{"compound": "3C-SiC", "space_group": "F-43m", "system": "interstitial N, 3C polytype, charge 0, spin 1/2, about C2v symmetry, nucleus: Si with 1 N at 1.70 Å and 3 C at 1.85 to 1.90 Å, 2.52 Å from the atom with the most spin, mean of 2 alike", "method": "HSE", "remark": "the isotropic part lacks core polarization", "²⁹Si principal hyperfine coupling constant (smallest in magnitude) [MHz]": -71.1, "intermediate-magnitude principal value of the ²⁹Si hyperfine tensor [MHz]": -71.4, "²⁹Si principal hyperfine coupling constant of largest magnitude [MHz]": -84.9}
{"compound": "amorphous indium gallium zinc oxide with an atomic ratio of In:Ga:Zn = 2:2:1", "system": "Ga atom (bonded to 4 O; 2.65 Å from the defect) at interstitial H (charge -1; as a hydroxyl; nearest metals Zn at 2.2 Å, In at 2.5 Å, In at 2.6 Å, Ga at 2.7 Å and Zn at 2.7 Å)", "method": "r²SCAN", "remark": "not checked against measurements; a learned potential made the glass; metals trap two of the electrons, and in HSE06 such forms are almost never as stable as charge +1; includes a lasting rearrangement of the glass; without the cell's charged background, about 0.2 eV higher per unit of positive charge; with the core hole its sign may differ", "initial-state Ga 1s core-level binding energy shift relative to the Ga average in the defect-free film [eV]": 0.07, "change in the atom's initial-state Ga 1s binding energy on introducing the defect [eV]": 0.22}
{"compound": "NbH(CH3)3Cl···AlH2Cl product complex formed by gas-phase ligand exchange between Nb(CH3)3Cl2 and AlH3", "system": "in the singlet electronic state", "method": "PW6B95-D3(BJ)//ωB97X-D3(BJ)", "remark": "not checked against measurements", "enthalpy at 298 K with respect to the infinitely separated reactants [kJ/mol]": -124.2}
{"compound": "Gd- and Nb-codoped o-HfO2 (Pca2₁), Gd at 12.5% and Nb at 12.5% of the cation sublattice", "system": "zero pressure, one Hf24Gd4Nb4O64 SQS", "method": "r2SCAN+rVV10", "Born effective charge Z* of Gd (average) [e]": 4.05, "Born effective charge Z* of Hf (average) [e]": 5.26, "Born effective charge Z* of Nb (average) [e]": 6.20, "Born effective charge Z* of O (average) [e]": -2.61}
{"compound": "the aqueous cleavage of the Si-O bond of Si(OH)3-OGa(OH)2(H2O) (a cluster model of a silicate of Ga) by HF with H3O⁺", "system": "3 further explicit waters, etchant at 1 mol/L, its parts already together, associative path", "method": "ωB97M-V/C-PCM//B3LYP-D4", "remark": "this method missed its lab check; includes the metal's uptake of water; the metal may hold too few waters; forms with a further bridge, which can be much lower, were left out", "free energy of adduct intermediate IM3 with respect to the isolated reactants at 25 °C [kJ/mol]": -0.8, "ΔG of adduct intermediate IM4 with respect to the separate reactants at 25 °C [kJ/mol]": -13.1, "G_rel of the 5th TS (Si-O bond scission, T = 25 °C, referenced to separated reactants) [kJ/mol]": 1.5, "product-complex free energy at 25 °C, referenced to the free reactants [kJ/mol]": -23.1}
{"compound": "a-InZnO (In:Zn = 5:1)", "system": "In atom (bonded to 5 O; 3.14 Å from the defect) at interstitial H (charge -1; as a hydroxyl; nearest metals In at 2.4 Å, In at 2.6 Å, In at 2.6 Å, In at 2.9 Å and In at 3.0 Å)", "method": "LAK on r2SCAN geometries", "remark": "such values missed their lab check, which had only other elements; a learned potential made the glass; it may ionize in a larger cell; metals trap two of the electrons, and in HSE06 such forms are almost never as stable as charge +1; includes a lasting rearrangement of the glass", "¹¹⁵In C_Q [MHz]": 249}
{"compound": "H_Se defect in a free-standing InSe monolayer", "method": "HSE", "remark": "such values missed their lab check", "trap level E_t − E_v (0/+1) [eV]": 1.38, "donor ionization energy (0/+1) [eV]": 0.89, "Fermi-level position of the +1/0 charge-state transition, with the vacuum level as zero [eV]": -5.05, "acceptor ionization energy (−1/0) [eV]": 1.65, "trap depth E_c − E_t (−1/0) [eV]": 0.62, "Fermi-level position of the 0/-1 charge-state transition, with the vacuum level as zero [eV]": -4.79}
{"compound": "As on Ga's site near the interface of Al2O3 on As-terminated In0.5Ga0.5As(001)", "system": "8.4 Å into the In0.5Ga0.5As from interface 2, the lower As-terminated (001) face of In0.5Ga0.5As against Al2O3, at a site bonded to 4 As", "method": "r²SCAN", "remark": "one site in one model; the same calculation in HSE06 missed its lab check", "U_eff = E(q+1) + E(q−1) − 2E(q) at q = +1 [eV]": 0.29}
{"compound": "neon–cobalt neutral-atom pair in isolation", "system": "energetically most favorable electronic state identified", "method": "scalar-relativistic r2SCAN", "excitation energy from the lowest to the next electron configuration found at 1.3 Å [eV]": 0.27, "excitation energy from the lowest to the next electron configuration found at 1.4 Å [eV]": 0.22, "excitation energy from the lowest to the next electron configuration found at 1.5 Å [eV]": 0.02, "excitation energy from the lowest to the next electron configuration found at 1.6 Å [eV]": 0.18, "excitation energy from the lowest to the next electron configuration found at 1.8 Å [eV]": 0.18, "excitation energy from the lowest to the next electron configuration found at 2 Å [eV]": 0.11}
{"compound": "an isolated pair of neutral C and V atoms", "system": "lowest electronic state found, classical scattering by the repulsive part of the potential, C striking V at rest, by laboratory energy", "method": "scalar-relativistic r2SCAN", "remark": "not checked against measurements", "nuclear stopping power per unit atomic number density at 124 eV [eV Å²]": 70.6, "nuclear stopping power per unit atomic number density at 371 eV [eV Å²]": 124, "nuclear stopping power per unit atomic number density at 1236 eV [eV Å²]": 183, "nuclear stopping power per unit atomic number density at 3707 eV [eV Å²]": 219}
{"compound": "the gas-phase addition WO2Cl2 + HCHO → W(HCOO)(OH)Cl2", "method": "ωB97M-V//ωB97X-D3(BJ)", "Eckart transmission coefficient at 100 °C for the highest-energy transition state of the singlet path": 26, "Eckart transmission coefficient at 200 °C for the highest-energy transition state of the singlet path": 4.6, "Eckart transmission coefficient at 300 °C for the highest-energy transition state of the singlet path": 2.6, "Eckart transmission coefficient at 400 °C for the highest-energy transition state of the singlet path": 1.9}
{"compound": "reaction cyclo[C(CH2CH3)(O)CHCHCHCHCH]* → PhEt* + O* on Mo(110)", "system": "PhEt: ethylbenzene", "method": "harmonic transition-state theory on r2SCAN+rVV10//rev-vdW-DF2", "remark": "the same calculation in rev-vdW-DF2 missed its lab check on barriers", "base-10 logarithm of the forward reaction rate constant in s⁻¹ at 200 °C": 12.0, "base-10 logarithm of the forward reaction rate constant in s⁻¹ at 300 °C": 12.2, "base-10 logarithm of the forward reaction rate constant in s⁻¹ at 400 °C": 12.4, "300 °C reverse rate constant per site at unit coverages, log10(k/s⁻¹)": -5.3}
{"compound": "CoSi2", "space_group": "Fm-3m", "system": "fluorite-type structure, in shear on (001) along [110], other stresses relaxed", "method": "r²SCAN", "remark": "the structure may change to another form before the highest stress; past the first instability in r2SCAN", "interatomic distance of the most elongated Co-Si neighbor pair at 31.5% applied shear strain [angstrom]": 2.548, "interatomic distance of the most elongated Co-Si neighbor pair at 35% applied shear strain [angstrom]": 2.597, "interatomic distance of the most elongated Co-Si neighbor pair at 38.5% applied shear strain [angstrom]": 2.663, "interatomic distance of the most elongated Co-Si neighbor pair at 40.2% applied shear strain [angstrom]": 2.696, "interatomic distance of the most elongated Co-Si neighbor pair at 42% applied shear strain [angstrom]": 3.063}
{"compound": "reaction Ru(OH)* + H* → Ru* + H2O* on Ru/Si-terminated CsCl-type RuSi(110)", "method": "rev-vdW-DF2", "remark": "this method missed its lab check; the saddle is only one stage's, and another may be higher; DFT didn't follow the whole path", "transition-state energy relative to the separately adsorbed reactants [eV]": 1.00}
{"compound": "a-InZnO (In:Zn = 2:1)", "system": "O atom (bonded to 4 In at 2.15 to 2.21 Å), quenched structure 2, no defects", "method": "r2SCAN with semicore states", "remark": "such values missed their lab check; a learned potential made the glass", "C_Q (e²qQ/h) of ¹⁷O [MHz]": 1.98}
{"compound": "regular Al–O bond near the interface between amorphous Al2O3 and amorphous HfO2 on top of it", "system": "1.3 Å into the amorphous Al2O3 from interface 1, total charge 0, reaction: Al-O + H2 → Al-H + H-O", "method": "HISS", "remark": "one path at one site in one model; the bonds that change differ from those named; not checked against measurements", "E_TS − E_IS [eV]": 1.37, "E_TS − E_FS [eV]": 0.60, "energy difference between final and initial states, E_f − E_i [eV]": 0.76}